First-principles data

SCAN predicts that SnSiO₄ (space group P-42₁m, No. 113) (remark: doubtful: it includes the strain energy of another functional's geometry) has a formation energy of -2.30 eV/atom.

PBE gives Cu2TlInSe2S2 (space group P-4) (2 + 2 superlattice) a formation energy of -0.35 eV/atom.

PET-MAD-S 1.6 (machine-learned potential) gives TaMoAs₂ (space group P2₁/m, No. 11) a formation energy of -0.42 eV/atom.

r2SCAN+rVV10 predicts that a sheet of MoSe2 (remark: doubtful: it includes the strain energy of another functional's geometry) has a formation energy of -0.68 eV/atom.

PBEsol gives HfCd₂ (space group Fd-3m, No. 227) a formation energy of 0.08 eV/atom.

AM05 gives wurtzite InSb (remark: doubtful: it includes the strain energy of another functional's geometry) a formation energy of -0.10 eV/atom. When InSb (F-43m) is measured, the formation enthalpy is -30.5 kJ/mol (298.15 K).

PBEsol gives AlInGa₂Sb₄ (space group P222, No. 16) (1 + 1 superlattice) a formation energy of 0.01 eV/atom.

PBE gives InGaAl₂As₃Sb (space group P2₁, No. 4) (2 + 2 superlattice) (remark: doubtful: it includes the strain energy of another functional's geometry) a formation energy of -0.31 eV/atom.

LDA predicts that cubic perovskite BaSnO₃ (remark: doubtful: it includes the strain energy of another functional's geometry) has a formation energy of -2.63 eV/atom.

PBE+D3 gives a sheet of InGaTe2 (remark: doubtful: it includes the strain energy of another functional's geometry) a formation energy of -0.28 eV/atom.

PET-OMAD-S (machine-learned potential) gives TiNbCN (space group P3m1) a formation energy of -1.16 eV/atom.

optB88-vdW predicts that MoWSe₂Te₂ (space group P-6m2, No. 187) (1 + 1 superlattice) (remark: doubtful: it includes the strain energy of another functional's geometry) has a formation energy of -0.23 eV/atom.

PBE+D3(BJ) gives WMoS₄ (space group P-6m2, No. 187) a formation energy of -0.99 eV/atom.

PBE predicts that Hg₂TeSe (space group P3m1, No. 156) (remark: doubtful: it includes the strain energy of another functional's geometry) has a formation energy of -0.15 eV/atom.

LDA predicts that Sc₂V₂AlGaAs₂ (space group P2₁, No. 4) (2 + 2 superlattice) (remark: doubtful: it includes the strain energy of another functional's geometry) has a formation energy of -0.53 eV/atom.

PBEsol gives InAlGaN₂Sb (space group Cm, No. 8) (2 + 2 superlattice) a formation energy of -0.38 eV/atom.

PBE predicts that MoWN₂ (space group P3m1, No. 156) (4 + 4 superlattice) has a formation energy of -0.29 eV/atom.

PBE gives TiRuNiAl (space group P4mm, No. 99) a formation energy of -0.66 eV/atom.

PBEsol gives B₂PSb (space group R3m, No. 160) a formation energy of 0.12 eV/atom.

PET-OMat-S (machine-learned potential) gives Al₂PSb (space group R3m, No. 160) a formation energy of -0.30 eV/atom.

PBE predicts that Hf2SnSiO8 (space group I-4m2) has a formation energy of -2.75 eV/atom.

PBE predicts that VSnSe2S2 (space group P3m1) (2 + 2 superlattice) (remark: doubtful: it includes the strain energy of another functional's geometry) has a formation energy of -0.46 eV/atom.

r2SCAN predicts that KAlF4 (space group I-4m2) has a formation energy of -3.53 eV/atom.

PET-OMat-S (machine-learned potential) gives Heusler Co2MnSb (space group Fm-3m) a formation energy of -0.09 eV/atom.